Calculated properties

Ag₆BiCl₁₂ (R3̄) by HSE06 -> calculated band gap 0.21 eV